Calculated properties

r2SCAN predicts that Mg3PdCu [No. 63] has a crystallographic density D_x of 4.79 g/cm³, an energy above the convex hull of competing phases of 38 meV/atom, a cohesive energy of 2.95 eV atom⁻¹ and a DOS at the Fermi level of 0.30 per eV per atom.
r2SCAN gives Hf32BC16N15 [No. 166] (no spin) a crystallographic density D_x of 13.10 g/cm³, a cohesive energy of 7.83 eV atom⁻¹ and a DOS at the Fermi level of 0.166 per eV per atom.
r2SCAN+U predicts that Li7W5O16 [No. 1] has a crystallographic density D_x of 6.79 g/cm³ and an energy above the convex hull of competing phases of 99 meV/atom.
r2SCAN predicts that La4C [Pm-3m] has a crystallographic density D_x of 6.06 g/cm³, a cohesive energy of 4.63 eV atom⁻¹ and a DOS at the Fermi level of 1.084 per eV per atom.
r2SCAN+U gives VMo3O6 [No. 146] a crystallographic density D_x of 6.25 g/cm³ and an energy above the convex hull of competing phases of 11 meV/atom.
r2SCAN gives Cu16Zn8Sn7MoS32 [No. 82] a crystallographic density D_x of 4.60 g/cm³, an energy above the convex hull of competing phases of 24 meV/atom and a cohesive energy of 3.65 eV atom⁻¹.
r2SCAN+rVV10 predicts that Y2SiSe [No. 166] has a crystallographic density D_x of 4.80 g/cm³, an energy above the convex hull of competing phases of 35 meV/atom, a cohesive energy of 5.58 eV atom⁻¹ and a DOS at the Fermi level of 0.16 per eV per atom.
r2SCAN predicts that Sr15CaY8Ta8O48 [I-4] has a crystallographic density D_x of 6.31 g/cm³, an energy above the convex hull of competing phases of 11 meV/atom and a cohesive energy of 6.72 eV atom⁻¹.
r2SCAN+rVV10 predicts that BaCu3Sb2 [No. 12] has a crystallographic density D_x of 7.23 g/cm³, an energy above the convex hull of competing phases of 48 meV/atom, a cohesive energy of 3.78 eV atom⁻¹ and a DOS at the Fermi level of 0.23 per eV per atom.
r2SCAN gives NaBaRhH6 [No. 216] a crystallographic density D_x of 3.81 g/cm³, an energy above the convex hull of competing phases of -25 meV/atom and a cohesive energy of 3.07 eV atom⁻¹.
r2SCAN predicts that Rh34CS30 [No. 221] (no spin) has a crystallographic density D_x of 7.54 g/cm³, a cohesive energy of 4.82 eV atom⁻¹ and a DOS at the Fermi level of 0.405 per eV per atom.
r2SCAN predicts that X2-scandium oxyorthosilicate [No. 15] has a crystallographic density D_x of 3.51 g/cm³, an energy above the convex hull of competing phases of 15 meV/atom and a cohesive energy of 6.92 eV atom⁻¹. In experiments on it, the density is 3.49 g/cm³.
r2SCAN+rVV10 predicts that vanadium disulfide [No. 160] has a crystallographic density D_x of 3.61 g/cm³, an energy above the convex hull of competing phases of 15 meV/atom, a cohesive energy of 4.73 eV atom⁻¹ and a DOS at the Fermi level of 0.09 per eV per atom.
r2SCAN predicts that InGa2AlO6 [Pna21] has a crystallographic density D_x of 5.78 g/cm³, an energy above the convex hull of competing phases of 34 meV/atom and a cohesive energy of 5.15 eV atom⁻¹.
r2SCAN predicts that UNiRu2 [No. 123] has a crystallographic density D_x of 13.89 g/cm³, an energy above the convex hull of competing phases of -15 meV/atom, a cohesive energy of 6.03 eV atom⁻¹ and a DOS at the Fermi level of 0.85 per eV per atom.
r2SCAN+rVV10 gives Y5AgTe4 [I4/m] a crystallographic density D_x of 6.19 g/cm³, an energy above the convex hull of competing phases of 21 meV/atom, a cohesive energy of 4.80 eV atom⁻¹ and a DOS at the Fermi level of 0.33 per eV per atom.
r2SCAN gives TaSi [P4/nmm] a crystallographic density D_x of 11.14 g/cm³, a cohesive energy of 6.63 eV atom⁻¹ and a DOS at the Fermi level of 0.428 per eV per atom.
r2SCAN predicts that monoclinic Ga2S3 [Cc] has a crystallographic density D_x of 3.56 g/cm³, an energy above the convex hull of competing phases of -32 meV/atom and a cohesive energy of 3.70 eV atom⁻¹. Measurements on Ga2S3 (Cc) find a density of 3.7 g/cm³ (monoclinic, 298 K) and a cohesive energy of 3.92 eV per atom (heats of formation).
r2SCAN gives Co16Ru47Cd [No. 8] a crystallographic density D_x of 11.72 g/cm³, an energy above the convex hull of competing phases of 149 meV/atom, a cohesive energy of 5.67 eV atom⁻¹ and a DOS at the Fermi level of 0.94 per eV per atom.
r2SCAN gives Tc2Co3Ga [No. 65] a crystallographic density D_x of 9.67 g/cm³, an energy above the convex hull of competing phases of 133 meV/atom, a cohesive energy of 4.90 eV atom⁻¹ and a DOS at the Fermi level of 0.41 per eV per atom.
r2SCAN gives Zr2IrAl3 [No. 166] a crystallographic density D_x of 7.41 g/cm³, an energy above the convex hull of competing phases of 20 meV/atom, a cohesive energy of 5.71 eV atom⁻¹ and a DOS at the Fermi level of 0.51 per eV per atom.
r2SCAN gives gallium fluoride [No. 167] (no spin) a crystallographic density D_x of 4.57 g/cm³ and a cohesive energy of 4.27 eV atom⁻¹. Measurements on GaF3 (R-3c) find a density of 4.47 g/cm³ (298 K) and a cohesive energy of 4.35 eV per atom (heats of formation).
r2SCAN+rVV10 predicts that Pr5PdSb2 [No. 62] has a crystallographic density D_x of 7.25 g/cm³, an energy above the convex hull of competing phases of 18 meV/atom and a DOS at the Fermi level of 0.84 per eV per atom.
r2SCAN+rVV10 gives Y4ZrN5 [No. 87] a crystallographic density D_x of 6.17 g/cm³, an energy above the convex hull of competing phases of 9 meV/atom, a cohesive energy of 6.78 eV atom⁻¹ and a DOS at the Fermi level of 0.14 per eV per atom.